Compound & Symmetry & Method & MLIP-relaxed volume [Å³/atom] & Formation energy ΔE_f with structures relaxed and evaluated by a machine-learned interatomic potential [eV/atom] & ML-potential decomposition energy (negative if stable, all structures relaxed with the same potential) [meV per atom] \\
\hline
Ba3Al2Si3 & #189 & the learned potential PET-MAD, at its own relaxed structure and not DFT's & 30.76 & -0.432 & 66 \\